Simulation summary

Calculations on CrPbNaCl6 [#163] with r2SCAN+U+rVV10 yield an effective density of states in the valence band at 300 K of 5.2e+20 cm⁻³, an energy separation to the next valence band of the same spin of 0.00 eV and a separation of the valence-band edges of the two spin channels of 0.31 eV.